Simulation summary

PBEsol + Kubo-Greenwood predicts that randomly distributed Si_Ti substitutional defects in titanium nitride (space group Fm-3m, #225) (Ti-site fraction 24%, overall site fraction 12.0/100, no phonons, direction-averaged) (remark: not checked against measurements) has a residual (zero-temperature) resistivity of 113 μΩ-cm and a residual resistivity per unit defect concentration of 9.4 μΩ cm per % of sites.